Computed values

Co5Ni3Cu2 (space group Pm), neutral Ni vacancy (next to 4 Co, 2 Cu and 6 Ni), 40-atom cell
functional: DFT-r2SCAN
electronic density of states near the Fermi level (within about 0.4 eV): 0.893 states/eV per atom
spin polarisation in the vicinity of the Fermi level: -69.90 %
maximum spin magnetic moment on a single atom: 2.020 μB

trigonal HgB₂C₈N₈ (space group P3̄m1), two-dimensional crystal, N = 2 layers
functional: mTASK
electron affinity (EA): 4.41 eV